Computed values

Within PBEsol, Mn2Co2N (P4/mmm) is found to have a magnetic moment per atom of 1.16 μB/atom.
Within PBE+U, KMgMnF6 (Imma) is found to have a magnetic moment per atom of 0.00 μB/atom.
Within LDA, MnFe2Pd3 (P4/mmm) is found to have a magnetic moment per atom of 1.73 μB/atom.
RuWO5 (I4mm) (applied [100]–[001] shear of +0.75%) was studied in PBEsol, where its magnetic moment per atom equals 0.13 μB/atom.
Fe2Co3Ni3 (P-4m2) was studied in PBEsol, where its magnetic moment per atom equals 1.49 μB/atom.
karelianite (vanadium sesquioxide) (+1.5% isotropic strain within the (0001) plane) was studied in LDA, where its magnetic moment per atom equals 0.40 μB/atom.
Within PBEsol, Fe2OSe (Cmmm) (-1% isotropic strain within the (001) plane) is found to have a magnetic moment per atom of 0.00 μB/atom.
Within AM05, orthorhombic yttrium chromite (FM spin arrangement) is found to have a magnetic moment per atom of 0.60 μB/atom.
Within WC, CrTiVN3 (P-3m1) is found to have a magnetic moment per atom of 0.31 μB/atom.
MnP-type iron monophosphide (Pnma) (+3% isotropic strain within the (010) plane) was studied in WC, where its magnetic moment per atom equals 0.00 μB/atom.
Sc2Fe4Al3B3 (Cmcm) was studied in PBE, where its magnetic moment per atom equals 0.00 μB/atom.
Within PBEsol, Co2PtNi2 (R3m) (+2.4% biaxial strain in the (0001) plane) is found to have a magnetic moment per atom of 1.01 μB/atom.